[rev-vdW-DF2] MnNiP2S6 in C2, #5, 2D form, 1-layer slab: energy of formation = -0.33 eV/atom
[DFT (LDA)] WMo2C3 in P-6m2: energy of formation = -0.23 eV/atom